a mean-field microkinetic model on optB88-vdW//rev-vdW-DF2 (worse than guessing on published processes) gives thermal ALD of HfSi on Si-terminated HfSi(210) (axes b < c < a) from Hf(N(CH3)2)3Cp, then SiH3Cl (doses: 10 Pa for 2 s then 100 Pa for 10 s, with 5 s purges) (remark: this model missed its lab check; the model has no sink for the precursor's carbon, so any that stays limits growth; no growth of HfSi, with solid SiC favoured; that may be false, as this functional puts deposition too far uphill) a net Hf growth per cycle (100 °C) of 0.00 atoms/nm², a net Si growth per cycle (100 °C) of 0.00 atoms/nm², a net Hf growth per cycle (200 °C) of 0.00 atoms/nm², a net Si growth per cycle (200 °C) of 0.00 atoms/nm², a net Hf growth per cycle (300 °C) of 0.00 atoms/nm² and a net Si growth per cycle (300 °C) of 0.00 atoms/nm².